Q: What does B2GP-PLYP-D3(BJ)//ωB97X-D3(BJ) give for the gas-phase dissociative ionization e⁻ + Rh(NH2)(chd) → Rh(NH2) + chd⁺ + 2 e⁻ (chd: 1,3-cyclohexadiene) (remark: not checked against measurements)?
A: The thermochemical threshold energy at 0 K is 11.45 eV.

Task: estimate the B2GP-PLYP-D3(BJ)//ωB97X-D3(BJ) result for the gas-phase EI fragmentation pathway SnCl3(NiPr2) + e⁻ → SnCl2(NiPr2) + Cl⁺ + 2e⁻ (remark: not checked against measurements).
Answer: thermochemical threshold energy at 0 K 16.14 eV

Q: What does ωB97M-V//ωB97X-D3(BJ) give for the gas-phase dissociative electron attachment e⁻ + Ru(allyl)Br(CO) → Ru(allyl)(CO)⁻ + Br (remark: not checked against measurements; a ground state's spin is unsure)?
A: The thermochemical threshold energy at 0 K is 2.47 eV.

Q: What does r2SCAN-D4//ωB97X-D3(BJ) give for the gas-phase dissociative electron attachment e⁻ + Te(iPr)Cl → Te(iPr)⁻ + Cl (remark: not checked against measurements)?
A: The thermochemical threshold energy at 0 K is 0.98 eV.

Q: What does r2SCAN-D4//ωB97X-D3(BJ) give for Cl⁻ formation from gaseous WH2Cl4 by electron-induced ion-pair dissociation, leaving WH2Cl3⁺ (remark: not checked against measurements)?
A: The thermochemical threshold energy at 0 K is 7.41 eV.

Task: estimate the r2SCAN-D4//ωB97X-D3(BJ) result for the gas-phase dissociative electron attachment e⁻ + InH3(NCMe) → InH3⁻ + MeCN (NCMe: acetonitrile) (remark: not checked against measurements).
Answer: thermochemical threshold energy at 0 K -0.10 eV

Task: estimate the r2SCAN-D4//ωB97X-D3(BJ) result for dissociative electron attachment to gas-phase InH2I yielding InH2⁻ + I (remark: not checked against measurements).
Answer: thermochemical threshold energy at 0 K 1.72 eV

Task: estimate the ωB97M-V//ωB97X-D3(BJ) result for the SiHBr⁺ + H + 2e⁻ channel in electron ionization of gaseous SiH2Br (remark: not checked against measurements).
Answer: thermochemical threshold energy at 0 K 11.38 eV

Task: estimate the PBE0-D3(BJ)//ωB97X-D3(BJ) result for the gas-phase DEA channel TiCl3(OH) + e⁻ → TiCl3 + OH⁻ (remark: not checked against measurements).
Answer: thermochemical threshold energy at 0 K 2.67 eV

Task: estimate the PBE0-D3(BJ)//ωB97X-D3(BJ) result for the breakup of a free Sb(SH) molecule into atomic antimony and SH⁻ on electron capture (remark: not checked against measurements).
Answer: thermochemical threshold energy at 0 K 0.26 eV

Task: estimate the B2GP-PLYP-D3(BJ)//ωB97X-D3(BJ) result for Br⁻ formation from gaseous AsHBr2 by electron-induced ion-pair dissociation, leaving AsHBr⁺ (remark: not checked against measurements).
Answer: thermochemical threshold energy at 0 K 8.04 eV

Q: What does ωB97M-V//ωB97X-D3(BJ) give for the gas-phase dissociative electron attachment e⁻ + MoMe5 → MoMe4 + CH3⁻ (remark: not checked against measurements)?
A: The thermochemical threshold energy at 0 K is 1.17 eV.

Q: What does r2SCAN-D4//ωB97X-D3(BJ) give for CF3CHF⁻ formation through loss of neutral CHF2 in DEA to gaseous CF3CHFCHF2 (parent molecule: 1,1,1,2,3,3-hexafluoropropane) (remark: not checked against measurements)?
A: The thermochemical threshold energy at 0 K is 2.24 eV.

Task: estimate the B2GP-PLYP-D3(BJ)//ωB97X-D3(BJ) result for the gas-phase ion-pair formation e⁻ + MoCp2H2 → MoCp2H⁺ + H⁻ + e⁻ (remark: not checked against measurements).
Answer: thermochemical threshold energy at 0 K 8.46 eV

Task: estimate the r2SCAN-D4//ωB97X-D3(BJ) result for the gas-phase EI fragmentation pathway HfHF + e⁻ → HfH + F⁺ + 2e⁻ (remark: not checked against measurements).
Answer: thermochemical threshold energy at 0 K 24.43 eV

Q: What does CCSD(T)//ωB97X-D3(BJ) give for the gas-phase EI fragmentation pathway CH3CHF + e⁻ → C2H3F + H⁺ + 2e⁻ (parent molecule: 1-fluoroethyl radical) (remark: not checked against measurements)?
A: The thermochemical threshold energy at 0 K is 15.10 eV.

Task: estimate the CCSD(T)//ωB97X-D3(BJ) result for the gas-phase EI fragmentation pathway TiF(OH) + e⁻ → [TiF]⁺ + OH + 2e⁻ (remark: not checked against measurements).
Answer: thermochemical threshold energy at 0 K 12.37 eV

Q: What does r2SCAN-D4//ωB97X-D3(BJ) give for the gas-phase dissociative ionization e⁻ + Ru(allyl)Cl(CO)3 → Ru(allyl)Cl(CO)2⁺ + CO + 2 e⁻ (remark: not checked against measurements)?
A: The thermochemical threshold energy at 0 K is 9.79 eV.

Q: What does CCSD(T)//ωB97X-D3(BJ) give for the gas-phase dissociative ionization e⁻ + Mg(vinyl)Cl → Mg(vinyl)⁺ + Cl + 2 e⁻ (remark: not checked against measurements)?
A: The thermochemical threshold energy at 0 K is 11.59 eV.

Task: estimate the CCSD(T)//ωB97X-D3(BJ) result for the gas-phase dissociative electron attachment e⁻ + LaCl3(OH2) → LaCl2(OH2) + Cl⁻ (remark: not checked against measurements).
Answer: thermochemical threshold energy at 0 K 1.94 eV

Q: What does CCSD(T)//ωB97X-D3(BJ) give for the gas-phase ion-pair formation e⁻ + AlMe2(NSi2H6) → AlMe2⁺ + NSi2H6⁻ + e⁻ (remark: not checked against measurements)?
A: The thermochemical threshold energy at 0 K is 8.19 eV.

Task: estimate the PBE0-D3(BJ)//ωB97X-D3(BJ) result for the gas-phase dissociative ionization e⁻ + SiCl2(AsH3) → SiCl2 + AsH3⁺ + 2 e⁻ (remark: not checked against measurements).
Answer: thermochemical threshold energy at 0 K 10.03 eV

Q: What does r2SCAN-D4//ωB97X-D3(BJ) give for the gas-phase ion-pair formation e⁻ + GaCl(PH3) → Ga(PH3)⁺ + Cl⁻ + e⁻ (remark: not checked against measurements)?
A: The thermochemical threshold energy at 0 K is 6.59 eV.

Task: estimate the CCSD(T)//ωB97X-D3(BJ) result for the dissociative (e,2e) ionization of gas-phase SiO(OH) to OH⁺ and neutral SiO (remark: not checked against measurements).
Answer: thermochemical threshold energy at 0 K 15.48 eV